1. the reaction CH3CH2NHCH3* → CH3CHNHCH3* + H* on Ru(10-15): harmonic transition-state theory on rev-vdW-DF2 (remark: this method missed its lab check on barriers) log10 k_fwd (s⁻¹) at 200 °C 9.4, log10 k_fwd (s⁻¹) at 300 °C 10.0, log10 k_fwd (s⁻¹) at 400 °C 10.4, log10 of the reverse rate constant in s⁻¹ at 300 °C, per site at unit coverages 5.3, log10 of the reactive sticking coefficient at 300 °C 0.0